Computed values

ordered Cs0.25K0.25Li0.5Cl (Cmmm) | DFT (PBEsol) (remark: doubtful) | directionally averaged hole effective mass (harmonic mean) 1.377 m₀
GaSb2O4Br (P4/mmm) | TASK | directionally averaged hole effective mass (harmonic mean) 0.699 m₀ | median of the optical transition energies 7.027 eV
ordered MgSn0.5Ge0.5P2 (I-4) | SOGGA11 | directionally averaged hole effective mass (harmonic mean) 0.279 m₀
ordered Hg0.2Mg0.8S0.4Te0.6 (R3m) | DFT (r2SCAN) | directionally averaged hole effective mass (harmonic mean) 0.285 m₀